Calculated properties

Crystal; Symmetry; System; Functional; Remark; Result
C54-TiSi2; -; Ni–vacancy pair moving on the Ti sublattice, path: the lowest for long-range travel along one line; PBEsol; not checked against measurements; "migration barrier 3.94 eV; migration volume (positive if pressure raises the barrier) 9.6 Å³; slope of the migration barrier with tensile biaxial strain in the (001) plane -156 meV/%; slope of the migration barrier with tensile strain under uniaxial stress along [100] -37 meV/%"
niobium nitride (Nb4N3); #139; Cu hopping between interstitial positions; PBEsol on r2SCAN geometries; "not checked against measurements; a lower path may be missing"; "migration barrier (within the (001) plane) 3.89 eV; upper bound on the migration barrier (in all three dimensions) 5.47 eV; solution energy at the highest saddle (against bulk Cu) 6.63 eV"
titanium aluminum nitride (TiAlN2); #141; Ru hopping between interstitial positions, chemically ordered alloy; RPBE on r2SCAN geometries; not checked against measurements; "migration barrier (along [100]) 1.48 eV; migration barrier (in all three dimensions) 1.67 eV; solution energy at the highest saddle (against bulk Ru) 9.94 eV"
extra Y atom adsorbed on the terminating Y layer of CrB-type YSi(010); -; bulk-truncated surface, most stable termination; PBEsol; "the same calculation in r2SCAN missed its lab check on pure metals' adatoms; this ideal face wouldn't be stable in equilibrium"; "migration barrier (along [001]) 0.55 eV; activation energy of diffusion, formation plus migration (along [001], stoichiometric crystal at 300 °C) 3.18 eV; migration barrier (across [001]) 1.15 eV; activation energy of diffusion, formation plus migration (across [001], stoichiometric crystal at 300 °C) 3.78 eV"
Ni vacancy on Al-terminated D513 Ni2Al3(10-10); -; bulk-truncated surface, most stable termination; r2SCAN; "this method missed its lab check on pure metals' adatoms; its lowest form is Al vacancy plus Al on Ni's site; a lower path may exist"; "migration barrier (along [010]) 2.35 eV; activation energy of diffusion, formation plus migration (along [010], stoichiometric crystal at 300 °C) 2.64 eV; saddle-point energy relative to the unreconstructed defect (along [010]) 2.27 eV; migration barrier (across [010]) 2.69 eV; activation energy of diffusion, formation plus migration (across [010], stoichiometric crystal at 300 °C) 2.98 eV; saddle-point energy relative to the unreconstructed defect (across [010]) 2.61 eV"
adsorbed Rh atom on fcc-Rh(331); -; without surface reconstruction; PBEsol; the same calculation in r2SCAN missed its lab check; "migration barrier (along [-110]) 0.71 eV; activation energy of diffusion, formation plus migration (along [-110]) 1.29 eV"
V_Sc on Sc-terminated C15-Al2Sc(100); -; bulk-truncated surface, most stable termination; RPBE; "the same calculation in r2SCAN missed its lab check on pure metals' adatoms; may include the magnetism of the slab's underside; uses lower magnetic states in which it wasn't relaxed; this ideal face wouldn't be stable in equilibrium"; "migration barrier (along the faster of two perpendicular surface axes) 1.89 eV; migration barrier (along the slower of two perpendicular surface axes) 2.74 eV"
niobium carbide (NbC); #225; vacancy-assisted Co migration, replacing carbon, with a carbon-site vacancy as its partner; PBEsol on r2SCAN geometries; "not checked against measurements; the ideal crystal is unstable in this method; activation energies built on it missed their lab check"; "migration barrier (in all three dimensions) 2.37 eV; top of the highest hop in which the guest moves (above the lowest guest-vacancy pair) 1.38 eV"
Ru adatom on CsCl-structured RuAl(211) with mixed Al–Ru termination; -; without surface reconstruction; PBEsol; "the same calculation in r2SCAN missed its lab check on pure metals' adatoms; its lowest form is Ru on Al's site plus Al adatom; this ideal face wouldn't be stable in equilibrium; uses lower magnetic states in which it wasn't relaxed"; "migration barrier (along [01-1]) 2.00 eV; migration barrier counted from the lowest metastable state on its path (along [01-1]) 1.09 eV; saddle-point energy relative to the unreconstructed defect (along [01-1]) 1.04 eV; migration barrier (across [01-1]) 1.90 eV; migration barrier counted from the lowest metastable state on its path (across [01-1]) 0.98 eV; saddle-point energy relative to the unreconstructed defect (across [01-1]) 0.94 eV"
diffusion of the interstitial H along the coincidence interface of Al3Sc(111) with Ti-terminated TiN(111); -; 1:4 coincidence cell, rotation angle 0°, TiN strained by -3.4% and -3.4%; RPBE; "the same calculation in r2SCAN missed its lab check; an idealized interface"; "migration barrier (along [10-1]) 1.11 eV; migration barrier (along [-12-1]) 1.11 eV; migration barrier in the easiest direction minus the bulk's 0.97 eV; migration barrier in the easiest direction minus the bulk's, plus the segregation energy -0.32 eV"
W2C; P-31m; Co migration by the interstitial mechanism; r2SCAN; not checked against measurements; "migration barrier (in all three dimensions) 2.04 eV; solution energy at the highest saddle (against bulk Co) 4.75 eV"
the Al adatom on Al/Ru-terminated Os2Al3-type Ru2Al3(103); -; ideal cut, lowest-energy termination; PBEsol; "the same calculation in r2SCAN missed its lab check on pure metals' adatoms; uses lower magnetic states in which it wasn't relaxed"; "migration barrier (along [010]) 0.82 eV; activation energy of diffusion, formation plus migration (along [010], stoichiometric crystal at 300 °C) 1.14 eV; migration barrier (across [010]) 2.00 eV; activation energy of diffusion, formation plus migration (across [010], stoichiometric crystal at 300 °C) 2.32 eV"
Al3Ni intermetallic; #62; Al_{i}; r2SCAN; "this method missed its lab check on diffusion in compounds; its lowest form is Al on Ni's site plus Ni interstitial"; "migration barrier (along a) 0.77 eV; activation energy of diffusion, formation plus migration (along a, stoichiometric crystal at 300 °C) 2.80 eV; migration barrier counted from the lowest metastable state on its path (along a) 0.41 eV; migration barrier (along b) 0.49 eV; activation energy of diffusion, formation plus migration (along b, stoichiometric crystal at 300 °C) 2.51 eV; migration barrier counted from the lowest metastable state on its path (along b) 0.12 eV"
diffusion of the N vacancy along the Σ13 (31-40) twin boundary in WC-type TaN; -; -; PBEsol; not checked against measurements; "migration barrier (along [0001]) 3.18 eV; migration barrier (along [5-720]) 4.76 eV; migration barrier in the easiest direction minus the bulk's -0.72 eV; migration barrier in the easiest direction minus the bulk's, plus the segregation energy -3.22 eV"
Nb; #229; H hopping between interstitial positions, path: the lowest for long-range travel; r2SCAN; an unconfirmed saddle; migration barrier 0.13 eV
iridium oxide (IrO2); #136; Al hopping between interstitial positions; RPBE on r2SCAN geometries; not checked against measurements; "migration barrier (along [001]) 0.44 eV; migration barrier (in all three dimensions) 1.59 eV; solution energy at the highest saddle (against bulk Al) -0.39 eV"